DFT-r2SCAN predicts that an O atom (bonded to 3 In; 2.73 Å from the defect) at interstitial H (charge -1; as H on metal; nearest metals Ga at 1.5 Å, Ga at 2.5 Å, Ga at 2.7 Å, In at 2.9 Å and In at 3.2 Å) in amorphous 2:3:1 indium-gallium-zinc oxide (remark: not checked against measurements; a learned potential made the glass; usually not the lowest form at this charge; without the cell's charged background, about 0.2 eV higher per unit of positive charge; with the core hole its sign may differ) has an O 1s XPS binding energy shift (initial-state approximation) referenced to the mean of all O sites in the defect-free film of -0.29 eV and an initial-state chemical shift of the O 1s XPS binding energy from the same atom's defect-free value of 0.04 eV. DFT-r2SCAN gives Ca on Hf's site next to interstitial F in monoclinic HfO2 [P21/c] (net spin 0 μB at charge -1 and 1 μB at charge -2) (remark: the same atoms are lower as another defect; a lower electronic state was found; it has rearranged away from the named sites; one charge is never the lowest (negative U); the host also self-traps holes; from an extrapolated curve; such barriers missed their lab check, and real ones can be far lower) a hole capture barrier from Marcus theory (initial charge state -2) of 0.13 eV. PBEsol on rescaled r²SCAN geometries predicts that I trapped at a vacancy of Rh in cubic RhAl [Pm-3m] (I coordination: 8 Al + 6 Rh, incl. E_f of the Rh vacancy, μ_I from I2(g), μ_Rh from elemental Rh) (remark: not checked against measurements) has an E_sol (no ZPE) of 7.00 eV and an E_sol incl. r2SCAN ZPE of 7.02 eV. DFT-HSE06 gives the N–Y complex (N_O–Y_Ti) in anatase (TiO₂) (charge -1, spin 1/2, about C2v symmetry, nucleus: O with 3 Ti at 1.92 to 1.98 Å, 2.93 Å from the atom with the most spin, mean of 2 alike) (remark: this charge is never the stable one) a principal component of A(¹⁷O) with the smallest absolute value of 0.40 MHz, a ¹⁷O HFC principal value A_ii (second largest in magnitude) of -0.44 MHz, a largest-magnitude principal value of the ¹⁷O hyperfine tensor of 0.93 MHz and a core spin-polarisation contribution to A_iso(¹⁷O) of -0.12 MHz. DFT-HSE06 predicts that Rh substituting for Ge (Rh_Ge) in triclinic ordered GeSe₀.₇₅S₀.₂₅ [P-1] (at the 2i position of the ordered alloy, a site surrounded by 1 S and 2 Se atoms at 2.53 Å on average) has a nearest-neighbour Rh–S distance, charge state +1 of 2.40 angstrom, a displacement of Rh from the lattice site in charge state +1 of 0.94 angstrom, a nearest-neighbour Rh–S distance, charge state 0 of 2.45 angstrom, a displacement of Rh from the lattice site in charge state 0 of 0.90 angstrom, a nearest-neighbour Rh–S distance, charge state -1 of 2.45 angstrom and a displacement of Rh from the lattice site in charge state -1 of 0.93 angstrom. RPBE//rev-vdW-DF2 predicts that the reaction HCOOH* + O* → HCOO* + OH* on Ru(0001) precovered with 9.8 O per nm² (surface cell area 1.02 nm²) (remark: the saddle is mainly another motion than the bond's breaking) has a reverse activation barrier from the separately adsorbed products of 0.81 eV and a ΔE_TS relative to the clean surface (gas-phase reference for both) of 1.02 eV. DD-PBE0 on HSE06 geometries predicts that Hg substituting for Si (Hg_Si) in low quartz (SiO₂) (charge -1, spin 1/2, about C2 symmetry, nucleus: Si with 4 O at 1.59 to 1.63 Å, 3.21 Å from the atom with the most spin, mean of 2 alike) (remark: the isotropic part lacks core polarization) has an isotropic HFCC of ²⁹Si of 7.80 MHz and a ²⁹Si dipolar hyperfine coupling T (A∥ = a_iso + 2T) of -0.75 MHz. DD-PBE0 on HSE06 geometries predicts that N on O's site next to Zn on Al's site in alpha-Al2O3 [R-3c] (charge 0, spin 1, about C1 symmetry, nucleus: O with 4 Al at 1.85 to 2.03 Å, 2.7 Å from the atom with the most spin) has an a_iso(¹⁷O) of -5.90 MHz, an anisotropic ¹⁷O hyperfine coupling constant b (A∥ = a + 2b) of -3.61 MHz, a ¹⁷O quadrupole coupling constant of 2.22 MHz and a Voronoi atomic spin population ρ of 0.037 electrons. G0W0@ωB97X-D3(BJ)//ωB97X-D3(BJ) predicts that gaseous Zn(tBu)2 (name: bis(tert-butyl)zinc) (remark: not checked against measurements) has a binding energy of occupied level 14, counted from the highest, with levels of like energy grouped of 17.7 eV, a binding energy of occupied level 15, counted from the highest, with levels of like energy grouped of 18.1 eV, a binding energy of occupied level 16, counted from the highest, with levels of like energy grouped of 22.0 eV and a binding energy of occupied level 17, counted from the highest, with levels of like energy grouped of 24.8 eV. rev-vdW-DF2 gives an ordered monolayer of the thiol C12H23F3S (R-SH → RS* + H*, R = 12,12,12-trifluorododecyl, H* on a surface anion) on unfunctionalized GaN(10-10) (3.04 molecules/nm², 1 per cell) (remark: this kind of calculation missed its lab check; such tilts were far too large) a tail-group tilt (from surface normal) of 58 degrees. DFT-HSE06 gives a vacant Si site near the SiO₂/Si(001) interface (structural model 3) (0.5 Å into Si from interface 1, 4-fold Si-coordinated site) (remark: one site in one model; one charge is only metastable; includes a wider rearrangement of the stack; this method missed its lab check) an E_t − E_v (0/-1), Si of 1.90 eV, a thermodynamic transition level (0/-1), energy below the conduction band minimum of Si of -0.78 eV, an ε(0/-1) − E_VBM, a-SiO₂ of 5.33 eV and a separation between the amorphous SiO₂ conduction-band edge and the 0/-1 trap level, E_C − E_t of 2.14 eV. binary-encounter-Bethe (BEB) theory on G0W0 levels//ωB97X-D3(BJ) predicts that gaseous SnFBr (name: bromofluorotin) (remark: not checked against measurements) has an electron kinetic energy at the ionisation cross-section peak (E_peak) of 66 eV. DFT-r2SCAN predicts that Nb3B4 [Immm] (remark: not checked against measurements) has a ρ₀λ product along a (constant mean free path approximation) of 8.77 ×10⁻¹⁶ Ω m², a product of bulk resistivity and electron mean free path for current along b, with constant mean free path of 10.9 ×10⁻¹⁶ Ω m², a ρ₀λ product along c (constant mean free path approximation) of 12.5 ×10⁻¹⁶ Ω m² and an orientation-averaged ρ₀λ figure of merit in the constant-mean-free-path approximation of 10.5 ×10⁻¹⁶ Ω m². RPBE-D3(0) on r²SCAN+rVV10 geometries gives a lone O₂ molecule on free-standing graphene with an O_4-divacancy complex, i.e. 4 rim atoms replaced by O (physisorbed configuration) a total magnetization of 1.96 μ_B. LAK + Landauer transport gives Ag in place of Ti at the (113) twin boundary in C54-phase TiSi₂ (1.4 solute atoms per nm², with a the shortest axis and c the longest) (remark: the same calculation in r2SCAN missed its lab check on pure metals' clean boundaries; may not be converged) a solute-induced increase in specific grain boundary resistance of 0.32 fΩ m², an AR of 1.98 fΩ m², an electron reflection coefficient R (mean) of 54.4 % and a Landauer conductance divided by cross-sectional area of 0.2753 ×10¹⁵ S/m². ωB97M-V/SMD//B3LYP-D4 predicts that the transition state of the first step of aqueous silicon–nitrogen bond cleavage by OH⁻ in the silicon nitride model compound Si(NH₂)₂(OH)–NHSiH₃ (4 further explicit waters, etchant at 1 mol/L, associative path; at this point: Si-O forms) has a Si-N WBO (bond to leaving group) of 0.75, an intrinsic atomic orbital partial charge on the central silicon atom of 1.80 e, an intrinsic atomic orbital (IAO) charge of the departing nitrogen of -1.20 e and a Wiberg index for the partially formed Si-O bond of 0.09. DFT-HSE06 gives interstitial Pd in B4C [Cm] (remark: a lower state may be missing; less sure for a partly filled d or f shell; the host's gap may be too narrow; this method missed its lab check) a (+/0) level relative to the valence band maximum of 0.68 eV, a donor ionization energy (+/0) of 3.13 eV, a (0/2-) level relative to the valence band maximum of 3.33 eV and a (0/2-) level's depth below the conduction band minimum of 0.48 eV. DD-PBE0 predicts that O₂ as a molecular interstitial in a low-density model of amorphous InGaZnO₄ at 4.75 g/cm³ (site-averaged next to voids, Fermi level at E_c, reference state: gaseous O₂) (remark: a learned potential made the glass; not checked against measurements, and a related check on crystals missed; without dispersion) has a formation energy at charge 0 of -0.01 eV, a formation energy at charge -1 of -1.13 eV and a formation energy at charge -2 of -1.67 eV. harmonic transition-state theory on optB88-vdW//rev-vdW-DF2 gives the reaction Ni(Cp)* → Ni* + (Cp)* on Ni/Si-terminated NiSi(111) precovered with 10.4 O per nm² (1.16 nm² cell) (remark: the same calculation in rev-vdW-DF2 missed its lab check on clean surfaces' barriers; the surface itself rearranges; the layer rearranges into a lower form than its reference; an adsorbed state may be short-lived; the layer has a lower arrangement that the search missed; the saddle has no imaginary mode on a rigid slab; counts from the reactant's rearranged layer; the top may be too high, as its layer is in a higher form than the reactant's; the search may have missed a lower arrangement of the layer; may include a further rebuilding of the surface) a log10 k_fwd (s⁻¹) at 200 °C of 12.4, a log10 k_fwd (s⁻¹) at 300 °C of 12.4 and a log10 k_fwd (s⁻¹) at 400 °C of 12.4. DD-r²SCAN gives Ni substituting for Zn (Ni_Zn) in cubic ZnTe (spin state with total moment 2 μB for defect charge 0 and 1 μB for defect charge -1) a ΔQ (0/-1) of 2.83 amu^½ Å and a maximum ionic displacement between the 0 and -1 charge states of 0.12 angstrom. DFT-r2SCAN predicts that F on O's site in amorphous In-Ga oxide (In:Ga = 2:1) (at an O site originally bonded to Ga at 1.92 Å, Ga at 1.94 Å, In at 2.06 Å) (remark: a learned potential made the glass; not checked against measurements; one site in one model; includes a lasting rearrangement of the glass) has a Fermi level, counted upwards from the conduction band minimum, at which the ion takes two electrons and parts into a neutral O vacancy and a distant ion (charge +1) of 1.00 eV. r²SCAN+rVV10 predicts that adsorbed BF₃ on β-Ga₂O₃(010) after fluorination to 2.9 terminal plus 8.7 bridging F per nm² (molecular adsorbate, areal density 0.73 nm⁻²) (remark: not checked against measurements; the surface is metastable, as it has a lower form) has an E_ad (negative values indicate attraction to the surface) of -1.24 eV. r²SCAN+rVV10 on rescaled rev-vdW-DF2 geometries predicts that atomic O on the Si-terminated hexagonal MoSi2(10-11) surface (oxygen coverage of 1.4 nm⁻², most stable position) (remark: the same calculation in rev-vdW-DF2 missed its lab check on pure metals) has an oxygen chemisorption energy (gas reference: H₂O minus H₂, exothermic negative) of -1.14 eV. HISS gives Co substituting for La (Co_La) in hexagonal La₂O₃ [P-3m1] (spin state with total moment 6 μB for defect charge +2 and 5 μB for defect charge +1) (remark: the same atoms are lower as another defect; the spin is unsure; a lower electronic state was found; the host also self-traps holes; such barriers missed their lab check, and real ones can be far lower) an E_b,p (classical, CC diagram, q = +1 before capture) of 0.00 eV and a hole capture barrier from Marcus theory (initial charge state +1) of 0.00 eV.